Compound & System & Method & Remark & Result \\
\hline
amorphous WSi2 with one W atom replaced by P & arithmetic mean over sites & RPBE on r2SCAN geometries & not checked against measurements; a learned potential made the glass; sites were chosen for an easy hop of the host's atom & vacancy-mediated migration barrier into an adjacent W vacancy 0.91 eV \\
amorphous WSi2 with one W atom replaced by La & arithmetic mean over sites & RPBE on r2SCAN geometries & not checked against measurements; a learned potential made the glass; only 2 sites gave a value; sites were chosen for an easy hop of the host's atom & vacancy-mediated migration barrier into an adjacent W vacancy 0.97 eV \\
amorphous W64B20N16 with one W atom replaced by Mg & arithmetic mean over sites & RPBE on r2SCAN geometries & not checked against measurements; a learned potential made the glass; some hops end in hardly any well; only 2 sites gave a value; sites were chosen for an easy hop of the host's atom & vacancy-mediated migration barrier into an adjacent W vacancy 0.22 eV; relative activation energy for vacancy hopping vs W (barrier difference less binding) -1.07 eV \\
amorphous W36Si14N50 with one W atom replaced by Pt & arithmetic mean over sites & PBEsol on r2SCAN geometries & not checked against measurements; a learned potential made the glass; other atoms move most in some hops; some hops don't start from their lowest state; only 2 sites gave a value; sites were chosen for an easy hop of the host's atom & vacancy-mediated migration barrier into an adjacent W vacancy 1.19 eV \\